Within DFT-r2SCAN, Fe2InCrSe6 [C2/m] is found to have a formation energy from the elements of -0.50 eV per atom. Ti5MoCu2 [I4/mmm, No. 139] was studied in DFT-PBE, where its volumetric mass density equals 6.18 g/cm³, its cohesive energy E_c equals 5.04 eV per atom and its D(E_F) equals 1.32 per eV per atom.